Simulation summary

Compound; Symmetry; System; Functional; Calculated band-gap energy [eV]
Ba4SSe3; R-3m; -; HSE06; 2.85
AgCuTeO; P4/nmm; (100) surface, 5.6 Å film; r2SCAN; 0.00
BaSe4TiZn; P4/nbm; (101) slab, t_film = 9.6 Å; HSEsol+SOC; 2.39
Pd8SbZn2; C2/m; -; r2SCAN; 0.00
Au6Hf2Ru; C2/m; -; MVS; 0.00
La4YSn3; I4/mcm; -; HISS; 0.00
AuPdZr4; P4/mmm; -; HSE06; 0.00
Ge2I6Mg; C2/m; sheet, thickness 1 layer; rSCAN; 2.61